DFT results

Q: What does PET-OMat-S (machine-learned potential) give for monoclinic Hf2Cu2In2SeS5 in Pm, monoclinic?
A: The transverse speed of sound in a polycrystal is 1.852 km/s and the elastic Debye temperature is 216.5 K.

Q: What does DFT-r2SCAN give for the cubic Bi3Ba(311) surface in Pm-3m, cubic (6.1 Å film)?
A: The mean distance to the nearest neighbour is 3.183 Å, the distance between the film's outermost nuclei is 5.917 Å and the shortest distance between two atoms is 2.963 Å.

Q: What does SCAN+rVV10 give for a sheet of Sn4TeS7 (remark: doubtful)?
A: The ionization potential is 6.56 eV.

Task: estimate the DFT-HSE06 result for a Zn_In center in TlSe-type In0.5Ga0.5Te (12.5% Zn).
Answer: calculated gap between filled and empty levels 0.000 eV

Q: What does optB88-vdW give for tetragonal Ga2AgLiS4 in I-4, tetragonal?
A: The calculated band gap is 1.90 eV.

Task: estimate the DFT-PBEsol result for monoclinic AlGaMgS3Se in Cm, monoclinic.
Answer: onset of strong absorption (10 per μm) 3.229 eV, reflectance at 589 nm 21.58 %, refractive index at 589 nm 2.735, extinction coefficient at 589 nm 0.006, refractive index at 193 nm 2.290 and extinction coefficient at 193 nm 2.014

Task: estimate the DFT-r2SCAN result for a Pb_In center in rhombohedral InRuLa3 in R3c, rhombohedral (1 in 6).
Answer: substitution energy -0.45 eV

Q: What does HSE03 give for the orthorhombic Ni5Si2(010) surface in Cccm, orthorhombic (11.0 Å film)?
A: The work function is 4.28 eV.

Task: estimate the optPBE-vdW result for tetragonal CaCs2I4 in I4/mmm, tetragonal.
Answer: mean electron mass 0.35 electron masses

Q: What does rev-vdW-DF2 give for tetragonal ordered PbS0.6Se0.4 in I4/mmm, tetragonal (remark: doubtful: the gap is so narrow that the bands may be inverted)?
A: The mean electron mass is 0.12 electron masses.

Task: estimate the DFT-r2SCAN result for monoclinic Ni2PdPtSiGe3 in Pm, monoclinic.
Answer: mean distance from Ge to its 6 nearest neighbours 2.508 Å and mean distance from Si to its 6 nearest neighbours 2.419 Å

Task: estimate the DFT-HSE06 result for a Sr_Ca center in hexagonal PtCaAs in P-6m2, hexagonal (25% Sr).
Answer: density of states within about 0.4 eV of the Fermi level 0.362 states/eV per atom

Q: What does mBEEF give for a S_Bi center in rhombohedral La2AsBi in R-3m, rhombohedral (1 in 7) (remark: doubtful: it includes the strain energy of another functional's geometry)?
A: The substitution energy is -2.38 eV.

Task: estimate the DFT (LDA) result for a Pb_Ti center in orthorhombic Ti2HfN in Cmmm, orthorhombic (1 in 18).
Answer: density of states within about 0.4 eV of the Fermi level 0.628 states/eV per atom

Q: What does DFT-r2SCAN give for an As_Se center (site 2 of 2) in orthorhombic MoSeTe in Imm2, orthorhombic (1 in 8) (remark: doubtful: it includes the strain energy of another functional's geometry)?
A: The substitution energy is 1.43 eV.

Task: estimate the AM05 result for Se substituting for Bi in Rb2KAu3Bi2 in R-3m (1 in 8) (remark: doubtful: it includes the strain energy of another functional's geometry).
Answer: substitution energy -0.60 eV